Computed values

formula & symmetry & system & theory & remark & result \\
\hline
NbMoS4 & - & sheet & PW91+SOC & doubtful: it includes the strain energy of another functional's geometry & heat of formation -1.0 eV/atom \\
AlB3N3Sb & Imm2 & - & MS2 & - & hole effective mass mh* harmonically averaged over directions 0.517 m_e \\
ordered Hg0.25Zn0.75S & P3m1, No. 156 & - & DFT-r2SCAN & - & average volume per atom 21 Å³/atom \\
Ta4Ag & I4/mmm, No. 139 & - & DFT-PBE & - & DOS within ~0.2 eV of EF 1.074 states/eV per atom \\
GaInSe3 & - & sheet & DFT-r2SCAN & - & electron affinity (EA) 5.9 eV \\
Fe2P-type barium dichloride & - & uniaxial strain ε = -1.5% along [11-20] & PBE+D3 & without LO-TO splitting & maximum zone-center phonon frequency (no LO-TO splitting) 219 cm⁻¹ \\
Nb12Pt2AgAl & P2/m, No. 10 & - & DFT-PBE & - & DOS within ~0.4 eV of EF 1.037 states/eV per atom \\
ZnTlAlO4 & R3m & - & PBE0 & - & computed band-gap energy 2.9 eV \\